CsBi4Te6 in C2/m by r²SCAN+rVV10 => average Bader volume per Cs atom 40.6 Å3, average Bader volume per Bi atom 28.4 Å3, average Bader volume per Te atom 42.3 Å3
YZnGa2 in Cmcm by r2SCAN => average Bader volume per Y atom 16.2 Å3, average Bader volume per Zn atom 17.4 Å3, average Bader volume per Ga atom 20.7 Å3
Ta6VFe5 in Cmmm by r2SCAN => average Bader volume per Ta atom 15.3 Å3, average Bader volume per V atom 11.9 Å3, average Bader volume per Fe atom 14.2 Å3
KNaMg2Sb2 in P4mm by r²SCAN+rVV10 => average Bader volume per K atom 22.6 Å3, average Bader volume per Na atom 12.3 Å3, average Bader volume per Mg atom 7.6 Å3, average Bader volume per Sb atom 63.2 Å3
TbAl3 in R-3m by r2SCAN => average Bader volume per Tb atom 17.7 Å3, average Bader volume per Al atom 19.8 Å3
SrGeP in P4/nmm by r²SCAN+rVV10 => average Bader volume per Sr atom 18.8 Å3, average Bader volume per Ge atom 25.8 Å3, average Bader volume per P atom 33.1 Å3
PbCu3TeO7 in Pnma by r²SCAN+U => average Bader volume per Pb atom 21.6 Å3, average Bader volume per Cu atom 10.1 Å3, average Bader volume per Te atom 8.7 Å3, average Bader volume per O atom 12.4 Å3
TlO(OH) in Pmn21 by r2SCAN => average Bader volume per Tl atom 16.0 Å3, average Bader volume per O atom 13.9 Å3, average Bader volume per H atom 1.4 Å3
C12H19NO2 in Cc by r²SCAN+rVV10 => average Bader volume per C atom 7.4 Å3, average Bader volume per H atom 6.0 Å3, average Bader volume per O atom 16.8 Å3, average Bader volume per N atom 10.7 Å3
Nb4AuGaC2 in P-6m2 by r2SCAN => average Bader volume per Nb atom 13.3 Å3, average Bader volume per Au atom 22.6 Å3, average Bader volume per Ga atom 19.6 Å3, average Bader volume per C atom 11.2 Å3
AgGaS2 in Pna21 by r2SCAN => average Bader volume per Ag atom 21.8 Å3, average Bader volume per Ga atom 12.5 Å3, average Bader volume per S atom 26.0 Å3
Cs3PaTe8 in I-42m by r²SCAN+rVV10 => average Bader volume per Cs atom 40.8 Å3, average Bader volume per Pa atom 21.4 Å3, average Bader volume per Te atom 47.6 Å3
LiZr5P6 in C2/m by r2SCAN => average Bader volume per Li atom 3.5 Å3, average Bader volume per Zr atom 13.5 Å3, average Bader volume per P atom 25.1 Å3
Sr3Au4In in Immm by r2SCAN => average Bader volume per Sr atom 20.5 Å3, average Bader volume per Au atom 36.5 Å3, average Bader volume per In atom 28.8 Å3
Al(OH)2At·2H2O in C2/c by r²SCAN+rVV10 => average Bader volume per Al atom 3.2 Å3, average Bader volume per O atom 16.8 Å3, average Bader volume per H atom 2.6 Å3, average Bader volume per At atom 60.4 Å3
PdSBr3 in C2/c by r²SCAN+rVV10 => average Bader volume per Pd atom 14.8 Å3, average Bader volume per S atom 25.0 Å3, average Bader volume per Br atom 32.3 Å3
Li2Be2S3 in C2/c by r2SCAN => average Bader volume per Li atom 3.6 Å3, average Bader volume per Be atom 2.0 Å3, average Bader volume per S atom 30.8 Å3
V6RhIr in Pm-3 by r2SCAN => average Bader volume per V atom 10.7 Å3, average Bader volume per Rh atom 20.4 Å3, average Bader volume per Ir atom 22.6 Å3
La2PdAg2 in Amm2 by r2SCAN => average Bader volume per La atom 23.8 Å3, average Bader volume per Pd atom 24.6 Å3, average Bader volume per Ag atom 27.1 Å3
C2H10ClN2O2P in P21 by r²SCAN+rVV10 => average Bader volume per C atom 9.9 Å3, average Bader volume per H atom 3.7 Å3, average Bader volume per P atom 4.1 Å3, average Bader volume per O atom 16.4 Å3, average Bader volume per N atom 12.6 Å3, average Bader volume per Cl atom 34.1 Å3
SrAlGeH in P3m1 by r2SCAN => average Bader volume per Sr atom 19.3 Å3, average Bader volume per Al atom 8.7 Å3, average Bader volume per Ge atom 39.2 Å3, average Bader volume per H atom 10.5 Å3
K2MgMnBr6 in P21/c by r²SCAN+U+rVV10 => average Bader volume per K atom 21.1 Å3, average Bader volume per Mg atom 6.0 Å3, average Bader volume per Mn atom 12.3 Å3, average Bader volume per Br atom 37.2 Å3
LiTcF5 in C2/c by r2SCAN => average Bader volume per Li atom 3.1 Å3, average Bader volume per Tc atom 10.5 Å3, average Bader volume per F atom 16.3 Å3
BaLa2Cu6 in P6/mmm by r2SCAN => average Bader volume per Ba atom 25.3 Å3, average Bader volume per La atom 23.7 Å3, average Bader volume per Cu atom 20.5 Å3